Simulation summary

crystal & space group & functional & remark & calculated band gap Eg [eV] \\
\hline
NS (sulfur mononitride) & P2_1/c & HSE06+D3 & doubtful: a label or description may not fit the structure that was computed & 3.60 \\